compound, system, method, remark, harmonic frequency ω [cm^-1], harmonic frequency ω of the deuterated analog (D for H) [cm^-1]
α-cristobalite SiO2(101) with 4.9 single silanols per nm², "band of the symmetric Hf-N stretch of N bonded to two C and Hf (mixed with the rock of CH3 bonded to N; symmetric N-C stretch of CH3 bonded to N; one mode per cell) at the reacting site after the step Mg-O-H* + Hf(NMe2)4 → Mg-O-Hf(NMe2)3* + HNMe2 (earlier: MgCp2 binds at O-H and loses Cp as CpH, then H2O replaces the grafted group's Cp with OH, releasing CpH), 1.6 nm² cell", r²SCAN+rVV10, such values missed their lab check in r2SCAN+rVV10; the product may have lower forms, 534, 473